compound	case	functional	remark	Et − Ev (+1/0), Si [eV]	EC − Et (+1/0, Si) [eV]	(+1/0) charge transition level above the a-HfSiO4 VBM [eV]	CTL (+1/0) depth below the a-HfSiO4 CBM [eV]
V_O near the HfSiO4/Si(001) interface	in a-HfSiO4 at a distance of 5.6 Å from interface 1, where the upper Si(001) surface meets HfSiO4, position coordinated to 1 Hf and 1 Si	hybrid DFT (HSE06)	one site in one model; one charge is only metastable; this method missed its lab check	-0.30	1.42	2.60	3.30